Calculated properties

Within r2SCAN+rVV10//rev-vdW-DF2, the reaction Ir(EtCp)(cod)(g) + 9/2 H2(g) → Ir(s) + 15/2 C2H4(g) (cod: 1,5-cyclooctadiene) (remark: this method missed its lab check, putting depositions too far uphill) is found to have a ΔE_rxn (electronic) of 2.34 eV, a ΔG at 200 °C with each gas at 1 bar of -0.01 eV, a ΔG at 300 °C with each gas at 1 bar of -0.57 eV and a ΔG at 400 °C with each gas at 1 bar of -1.10 eV. adsorbed SiHBr on Si-terminated tetragonal MoSi2(112) was studied in rev-vdW-DF2 (remark: this method missed its lab check), where its E_form (ref. SiH4(g), HBr(g), H2(g)) equals -1.54 eV. gaseous InMe2(OPh) was studied in PBE0-D3(BJ), where its dipole moment equals 3.75 D, its HOMO energy, E_HOMO equals -5.89 eV, its theoretical frontier orbital energy gap equals 4.77 eV, its E_ZPVE equals 434.2 kJ/mol, its S° at T = 298 K equals 473 J/(mol K) and its harmonic wavenumber of the most intense infrared absorption equals 1317 cm⁻¹. A Ga atom (neighbours O at 1.79, 1.83 and 1.88 Å; nearest metal Zn at 2.91 Å; 1.81 Å from the defect) at an O vacancy (charge +1; the missing O was bonded to 1 In, 1 Ga and 1 Zn; nearest metals Ga at 1.8 Å, In at 2.1 Å, Zn at 2.7 Å, Zn at 3.0 Å and Ga at 3.4 Å) in amorphous InGaZnO4 was studied in LAK on r2SCAN geometries (remark: not checked against measurements; a learned potential made the glass; the isotropic part lacks core polarization; this form is never the stable one in HSE06), where its isotropic component of the ⁶⁹Ga hyperfine coupling tensor equals 792 MHz, its ⁶⁹Ga principal hyperfine coupling (smallest in magnitude) equals 744 MHz, its ⁶⁹Ga hyperfine tensor eigenvalue of second-largest magnitude equals 749 MHz and its ⁶⁹Ga HFC tensor principal value of greatest magnitude equals 882 MHz. V:ZrO2, monoclinic P21/c, with V on 12.5% and compensating vacancies on 3.12% of the cation sites (fully relaxed, single Zr27V4O64 SQS) was studied in LDA (remark: not checked against measurements), where its mean high-frequency relative permittivity equals 5.58. a 4-layer stack of BN in Ab Ba Ab Ba stacking (sites lettered from the bottom, anions in capitals) was studied in rev-vdW-DF2 with spin-orbit coupling (remark: not checked against measurements), where its vacuum-aligned VBM (upper-side vacuum as zero, at 0.93 of the Γ-to-K path) equals -6.026 eV, its proportion of the valence-band-edge state localised in layer 1 from the bottom equals 18 %, its proportion of the valence-band-edge state localised in layer 2 from the bottom equals 32 %, its proportion of the valence-band-edge state localised in layer 3 from the bottom equals 32 %, its proportion of the valence-band-edge state localised in layer 4 from the bottom equals 18 % and its CBM energy at the M point referenced to the top-surface vacuum level equals -1.778 eV. Within PBEsol, the band of the Mo-O stretch of O bonded to Mo (mixed with the bend of NH bonded to Al and Mo; the higher in wavenumber of 2 such; one mode per cell) at the reacting site after the step N-H* + MoO2Cl2 → N-MoO2Cl* + HCl on (10-10) surface of AlN with one NH2 group bonded to each outermost aluminum and one hydrogen atom to each outermost nitrogen (0.9 nm² supercell) (remark: the product may have lower forms) is found to have a bond length averaged over the stretching bonds of 1.698 Å. Within RPBE ΔSCF on r2SCAN+rVV10 geometries, a Cl atom (bonded to 3 Mo of the surface) of reacted Si(nPr)Cl3 (split into C3H7Cl2Si (on O) and Cl (on Mo)) on Mo(110)-(2×1)-O (θ = 1/2, 3-fold hollow sites) (θ = 0.89 nm⁻²) (remark: its lab check passed, but had no case like this; other products may be lower) is found to have a binding energy of the Cl 2p3/2 photoemission line (zero at the Fermi level, calibrated using one measured line) of 199.14 eV.